crystal; space group; case; method; enthalpy of formation [eV per atom]
TaO(PO4); C2/c; -; GGA-PBEsol; -2.6
TlPO₂F₂; I4₁; -; r2SCAN meta-GGA; -2.3
ordered Mg₀.₅Zn₀.₅S; I-42d; -; r2SCAN meta-GGA; -1.3
PtZn₆Ge; Fm-3m; -; GGA-PBEsol; -0.1
Gd₂SnO₂Cl₄; P4mm; -; r2SCAN+rVV10; -2.6
Bi(NH₂)Se; Immm; -; optB86b-vdW; -0.2
CdSn₂P₂; I4₁/amd; -; r2SCAN meta-GGA; -0.1
AgCdF3; R3c; -; r2SCAN meta-GGA; -1.9
sulvanite-type Cu₃TaS₄; -; -; r2SCAN meta-GGA; -0.7
SrAl2H2; P-3m1; -; r2SCAN meta-GGA; -0.4
PO2; R3; no spin; HSE06 hybrid DFT; -1.9
CaReH₈; Cm; -; r2SCAN meta-GGA; -0.2
LiBaInAs₂; Cmc2₁; -; HSE06 hybrid DFT; -0.9
Nb₃Se₅Br₇; P2₁/m; -; r2SCAN+rVV10; -0.9
NaBa₂Bi₃; I4mm; -; r2SCAN+rVV10; -0.8
CsCu2Cl3; Cmcm; -; r2SCAN meta-GGA; -1.2